- Ru in place of Ni at the Σ = 9 (221) symmetric tilt grain boundary (tilt axis [1-10]) in CsCl-type NiAl, areal solute density 1/0.74 nm⁻²: r²SCAN (remark: not checked against measurements) segregation energy at the most stable site, relative to a substitutional site in bulk NiAl (negative = favorable segregation) 0.07 eV
- bare Mo(110) slab, Zr atom (bonded to 3 N and 5 C) of intact adsorbed ZrCp(NMe2)3, surface coverage 0.89 nm⁻²: r2SCAN ΔSCF on r2SCAN+rVV10 geometries (remark: its lab check passed, but had no case like this; its calibration, in a metal, may not carry over; less sure for a transition metal in a compound) Fermi-referenced Zr 3d5/2 XPS binding energy calibrated to a single measured peak 180.33 eV
- 6.25% Si-substituted polar orthorhombic HfO2 (Pca21) with layer-by-layer dopant filling of adjacent cation planes normal to b, fully relaxed Hf30Si2O64 supercell, single-domain, x_1 along the long axis and x_3 along P, with P referenced to fluorite: PBEsol (remark: not checked against measurements; uncertain, as one strain is very soft; linear only in small strains) piezoelectric coefficient d33 -3.1 pm/V, piezoelectric coefficient d31 -5.9 pm/V, piezoelectric coefficient d32 -1.0 pm/V, piezoelectric coefficient d15 -8.4 pm/V, piezoelectric coefficient d24 8.2 pm/V
- Pt(111) slab with a NH adsorbate layer, lateral cell area: 1.29 nm²: optB88-vdW//rev-vdW-DF2 (remark: the surface itself rearranges; at best metastable in rev-vdW-DF2) mean formation energy per adsorbate at 14.0 per nm², against NH3(g) and H2(g) 1.85 eV
- AlHBr(ads) → AlBr(ads) + H(ads) on the W(110) surface: RPBE//rev-vdW-DF2 activation barrier relative to the adsorbed reactant 0.68 eV
- the reaction SiH2CH3* → SiHCH3* + H* on Si-terminated MnP-type RhSi(011) (axes b < a < c): r2SCAN+rVV10//rev-vdW-DF2 (remark: the same calculation in rev-vdW-DF2 missed its lab check) activation barrier relative to the adsorbed reactant 0.17 eV
- amorphous InGaZnO4 of low density (5.24 g/cm³), O atom (of a hydroxyl; neighbours Ga at 1.88 Å (which has 4 O), Zn at 2.17 Å (4 O); H at 0.972 Å; 0.97 Å from the defect) at interstitial H (charge +1; as a hydroxyl; nearest metals Ga at 2.4 Å, Zn at 2.7 Å, Zn at 2.9 Å, Zn at 2.9 Å and Ga at 3.1 Å): r²SCAN (remark: such values missed their lab check; a learned potential made the glass; the sign means little, as η is near 1) ¹⁷O quadrupole coupling constant (C_Q) -6.44 MHz, asymmetry parameter η of the electric field gradient tensor 0.93
- Ni/Si-terminated NiSi(010) with one Si atom 3.3 Å below the surface replaced by O, lattice parameters b < a < c, O moves off the lattice site on relaxation: BEEF-vdW on rescaled rev-vdW-DF2 geometries (remark: the same calculation in rev-vdW-DF2 missed its lab check on pure metals) substitution energy of O for Si (O referenced to gas-phase H2O minus H2, Si to solid Si) 2.90 eV, solute segregation energy (zero at the corresponding site 5.0 Å deep, negative where this site is more stable) -0.10 eV
- gaseous NbO2Br, name: bromodioxoniobium: ωB97X-D3(BJ) Hirshfeld partial charge on niobium 1.02 e, Hirshfeld charge q(O) per atom -0.40 e, Hirshfeld partial charge on bromine -0.22 e
- a-HfO2 slab with 6.7 surface OH per nm², reaction O-H* + Ru(tmm)(CO)3 → O-Ru(CO)3(tmm·H)* (Ru(tmm)(CO)3 = tricarbonyl(trimethylenemethane)ruthenium), 1.19 nm² slab cell, gas phase at 10 Pa: transition-state theory on optB88-vdW//r2SCAN+rVV10 (remark: r2SCAN+rVV10 missed its lab check on sticking probabilities; one patch of a glass that a learned potential made) Arrhenius activation energy for reaction from the adsorbed state (250 °C) 1.17 eV, log10 of the rate constant from the adsorbed state in s⁻¹ at 250 °C 0.1, log10 of the backward rate constant (s⁻¹) at 250 °C 4.0, lg(rf / s⁻¹) per site, reverse reaction excluded, T = 250 °C -4.6
- θ-Al2O3 (C2/m), interstitial H next to interstitial H, in its lowest form at each charge: HSE06 (remark: the pair may not be bound; not checked against measurements) formation enthalpy change ΔHf of the defect (q = -2, EF = E_VBM) at -1.5% hydrostatic volumetric strain 208 meV, formation enthalpy change ΔHf of the defect (q = -2, EF = E_VBM) at +1.5% hydrostatic volumetric strain -201 meV, change in defect formation energy at -2% biaxial strain in the (001) plane for charge state -2, with the Fermi level at the VBM 244 meV, change in defect formation energy at +2% biaxial strain in the (001) plane for charge state -2, with the Fermi level at the VBM -191 meV, formation energy change ΔE_form at the VBM for defect charge -2 (uniaxial stress ∥ [100], -1% strain) 72 meV, formation energy change ΔE_form at the VBM for defect charge -2 (uniaxial stress ∥ [100], +1% strain) -63 meV
- In-Zn-O in the amorphous phase (In:Zn at. ratio 1:2), Zn atom (bonded to 4 O at 1.95 to 2.11 Å), defect-free, melt-quenched sample 1: r²SCAN (remark: such values missed their lab check; a learned potential made the glass) ⁶⁷Zn quadrupole coupling C_Q (eQV_zz/h) 21.8 MHz, asymmetry parameter η of the electric field gradient tensor 0.77
- 2H-S2W (No. 194), Sn at the W position: HSE06 (−1/−2) level relative to the valence band maximum 1.07 eV, (−1/−2) level's depth below the conduction band minimum 0.52 eV
- B(OH)2-OSi(OH)3 dissolved in water, before reaction begins at the bond denoted by the dash: B3LYP-D4/C-PCM length of the B–O bond to the leaving group 1.375 Å
- amorphous In2O3 with one O atom replaced by F, O site, first-shell In at 2.10, 2.18, 2.21 and 2.22 Å in the undefected cell: HISS (remark: a learned potential made the glass; not checked against measurements; one site in one model; includes a lasting rearrangement of the glass) (+1/−1) level's depth below the conduction band minimum -0.89 eV
- B2H6 adsorbed on Si(100)-(2×1), with one OH and one H on each dimer, and every OH on the same side of the row, coverage 0.85 per nm², intact: HSE06-D3//r2SCAN+rVV10 (remark: not checked against measurements) binding energy to the surface (negative if bound) -0.29 eV